The (100) surface of Nb2O3 (C2/c) was studied in DFT-r2SCAN, where its adsorption energy of intact CH4 (r²SCAN) equals -0.22 eV.

Within the study of adsorption in BEEF-vdW (on RPBE's structures), the (001) surface of ZrTiNi2 (Amm2) (slab: large) is found to have a Bayesian error estimate for the CO adsorption energy (BEEF-vdW) of 0.22 eV.